Simulation summary

| compound | case | theory | remark | result |
|---|---|---|---|---|
| regular near-interface Si–Si bond in SiO<sub>2</sub>/Si<sub>0.75</sub>Ge<sub>0.25</sub>(001) (Si<sub>0.75</sub>Ge<sub>0.25</sub> pseudomorphic to Si) | 1.6 Å into the Si0.75Ge0.25 from interface 1, total charge 0, reaction: Si-Si + NH3 → Si-NH2 + H-Si | HSE06 | one path at one site in one model; the bonds that change differ from those named; the start differs between HSE06 and r2SCAN; not checked against measurements | barrier for the forward reaction 2.64 eV; total-energy change from initial to final state 0.94 eV |
| hydrolysis of Si(OH)F<sub>2</sub>–OSiH<sub>3</sub> (a cluster mimicking SiO<sub>2</sub>) at the Si–O bond promoted by HF(aq) | 3 further explicit waters, etchant at 1 mol/L, associative path | ωB97M-V/SMD//B3LYP-D4 | this method missed its lab check; the change with temperature is unreliable | activation free energy at 80 °C (largest rise from the reactants or any earlier minimum) 63.4 kJ/mol; log₁₀(k<sub>TST</sub>/s⁻¹) per bond (80 °C, [etchant] = 1 M) 3.5 |
| O-doped GaN (P63mc, 1.39% of N sites substituted, 6.1×10²⁰ cm⁻³) | periodic array of neutral dopants, at the undoped r2SCAN lattice, no spin-orbit coupling | TASK on r2SCAN geometries | the same calculation in HSE06 missed its lab check | Burstein–Moss shift of the undoped host at the same electron concentration in the rigid-band approximation 1.070 eV; m*<sub>opt</sub> (undoped host, rigid bands, same electron concentration) 0.363 m_e; unscreened ħω_p (undoped host, rigid bands, same electron concentration) 1.52 eV |
| gaseous SiHFBr⁻ | singlet, anion of: bromofluorosilyl radical | ωB97X-D3(BJ) | - | zero point energy (ZPE) 0.289 eV |
| wurtzite GaN with Sc on 41.7% of the cation sites | (0001) film at -1% biaxial strain, one quasi-random Ga28Sc20N48 cell, lowest unconstrained path found for polarization reversal in 48 formula units | r2SCAN | not checked against measurements | energy barrier for polarization reversal 76.0 meV per formula unit |
| normal-density amorphous SiO<sub>2</sub> generated by bond switching | one He atom, at one cell's bottleneck, in a ring of 8 Si and 8 O atoms, centred 2.12 Å from the nearest atom of the undisturbed glass, closest contact He to O 2.34 Å, at the transition state | r2SCAN+rVV10 | the glass is a bond-switching model | maximum guest harmonic frequency in the frozen-host approximation 430 cm^-1; 2nd highest harmonic frequency from the guest-only partial Hessian 140 cm^-1 |
| homogeneous gas-phase protolytic reaction between SiCl<sub>4</sub> and HI producing SiCl<sub>3</sub>I and HCl | - | ωB97X-D3(BJ) | - | Si-I distance (new bond, first product) 2.39 Å; Mayer bond order (MBO) of the newly formed Si–I bond in the first product 1.24; Hirshfeld atomic charge of silicon in product 1 0.29 e; new H–Cl bond length in the second product 1.28 Å; MBO of the newly formed H–Cl bond in product 2 0.99 |
| NiSi<sub>2</sub> | (221) facet, fluorite structure, unreconstructed, terrace ending in a whole Si-Ni-Si layer, vicinal to (111), lowest-energy edge termination in PBEsol at midway chemical potentials, whose least coordinated atom is Ni with 6 neighbours, stoichiometric | LDA on rescaled PBEsol geometries | not checked against measurements | work function φ 4.84 eV |
| a-HfO<sub>2</sub>/a-Al<sub>2</sub>O<sub>3</sub> stack | interstitial H (charge -1; 4.2 Å into the amorphous HfO2 from the interface; nearest its centre are H at 0.0 Å, Hf at 2.0 Å and Hf at 2.0 Å) in a stack | PBEsol on HSE06 geometries | atoms' shifts narrowly missed their lab check; one small model of the interface; includes a wider rearrangement of the stack | initial-state Hf 4f core-electron binding energy shift (ΔCEBE) induced by the defect on one atom lying 2.0 Å from its centre, the lower in value of 2 classes at that radius -0.13 eV; change in Hf 4f binding energy on introducing the defect (initial-state model, single atom, higher in value of 2 kinds of site 2.0 Å from the defect centre) 0.11 eV; defect-induced initial-state O 1s binding-energy shift averaged over 2 atoms 2.4 Å from the defect center (lower-valued of 2 site types at that distance) 0.14 eV; change in O 1s binding energy on introducing the defect (initial-state model, single atom, higher in value of 2 kinds of site 2.4 Å from the defect centre) 0.32 eV; defect-induced initial-state O 1s CLS of a single atom at 2.6 Å from the centre of the defect 0.08 eV; defect-induced initial-state O 1s CLS of a single atom at 2.7 Å from the centre of the defect -0.11 eV |
| one Se atom on defective freestanding ML h-BN (single V_N) | the relaxed defect's two sides differ, and one is called the upper | r2SCAN+rVV10 | barely checked against measurements | E(host) + E(free atom) − E(host + atom) at the lowest-energy site 4.88 eV; energy relative to an adatom on the pristine sheet (at its deepest site) -4.44 eV |
| Pca2₁ HfO<sub>2</sub> with La on 12.5% and Ta on 12.5% of the cation sites | stress-free, one quasi-random Hf24La4Ta4O64 cell, uniform polarization reversal with oxygen crossing the cation planes, through Pbcm | r2SCAN+rVV10 | this method missed its lab check; the polar phase is strongly distorted; real films switch at far lower fields | ideal coercive field from the steepest point of the switching energy profile, forward 13.0 MV/cm; intrinsic E<sub>c</sub> from the steepest slope of the path (backward) 15.7 MV/cm |
| hydroxylated wurtzite ZnO(0001) (5.6 bridging OH/nm²) | C atom (in C2H5S; bonded to 2 H, C and S) of the adsorbed product of the step OH* + EtSH → SEt* + H2O, coverage 0.92 per nm² | PBEsol ΔSCF on r2SCAN+rVV10 geometries | not checked against measurements; the slab has an unscreened polarization field; the product may have lower forms | core-level C 1s binding-energy shift (relative to C bonded to 2 H, C and S in gaseous EtSH) -2.73 eV |